Calculated properties

- NbCu2Au15In2 (Pm), (100) surface: r²SCAN (remark: on the Cu side of (100), next to Au and Cu) r2SCAN activation energy for dissociation of adsorbed H2 0.63 eV, r2SCAN activation energy for H2 dissociation from the gas phase 0.44 eV, final-state energy for H2 dissociation onto adjacent sites (r2SCAN) 0.10 eV, r2SCAN saddle-point energy for H2 dissociation 0.44 eV
- MoGaAl (010) surface (#63): r²SCAN (remark: on (010), next to Mo) r2SCAN activation energy for dissociation of adsorbed H2 0.08 eV, r2SCAN saddle-point energy for H2 dissociation -0.58 eV, final-state energy for H2 dissociation onto adjacent sites (r2SCAN) -0.72 eV
- Co4AsP3 (P21/m), (001) surface: r²SCAN (remark: on (001), next to Co) r2SCAN activation energy for dissociation of adsorbed H2 0.22 eV, r2SCAN saddle-point energy for H2 dissociation 0.02 eV
- Ti2CuGa5 (112) surface (#123): r²SCAN (remark: on (112), next to Ti) r2SCAN activation energy for dissociation of adsorbed H2 0.39 eV, r2SCAN saddle-point energy for H2 dissociation -0.09 eV
- Li5Ni8Cu3Bi8 (0001) surface (#166): r²SCAN (remark: on (0001), next to Ni) r2SCAN activation energy for dissociation of adsorbed H2 0.46 eV, final-state energy for H2 dissociation onto adjacent sites (r2SCAN) -0.15 eV
- RhPdAuIn2 (001) surface (#38): r²SCAN (remark: on the RhIn side of (001), next to Rh) r2SCAN activation energy for dissociation of adsorbed H2 0.02 eV, r2SCAN saddle-point energy for H2 dissociation -0.27 eV, final-state energy for H2 dissociation onto adjacent sites (r2SCAN) -0.33 eV
- RhTi3V4S14 (0001) surface (#143): r²SCAN (remark: on the Rh side of (0001), next to Rh) r2SCAN activation energy for dissociation of adsorbed H2 0.32 eV, r2SCAN saddle-point energy for H2 dissociation -0.06 eV, final-state energy for H2 dissociation onto adjacent sites (r2SCAN) -0.33 eV
- Ti4PdZnGa10 (221) surface (#123): r²SCAN (remark: on (221), next to Ti) r2SCAN activation energy for dissociation of adsorbed H2 0.43 eV, r2SCAN saddle-point energy for H2 dissociation -0.01 eV
- MgCdTe2 (112) surface (#115): r²SCAN (remark: on (112), next to Cd and Te) r2SCAN activation energy for dissociation of adsorbed H2 1.65 eV, r2SCAN activation energy for H2 dissociation from the gas phase 1.56 eV, r2SCAN saddle-point energy for H2 dissociation 1.56 eV
- Y2Bi2O (20-1) surface (#12): r²SCAN (remark: on (20−1), next to Bi and Y) r2SCAN activation energy for dissociation of adsorbed H2 0.83 eV, r2SCAN activation energy for H2 dissociation from the gas phase 0.74 eV, final-state energy for H2 dissociation onto adjacent sites (r2SCAN) 0.60 eV, r2SCAN saddle-point energy for H2 dissociation 0.74 eV
- Pd8Au7In3 (331) surface (#65): r²SCAN (remark: on (331), next to Pd) r2SCAN activation energy for dissociation of adsorbed H2 0.22 eV, r2SCAN saddle-point energy for H2 dissociation -0.05 eV
- K2CaSnO4 (C2/m), (31-1) surface: r²SCAN (remark: on (31−1), nearest to O and Sn) r2SCAN activation energy for dissociation of adsorbed H2 0.61 eV, r2SCAN activation energy for H2 dissociation from the gas phase 0.52 eV, r2SCAN saddle-point energy for H2 dissociation 0.52 eV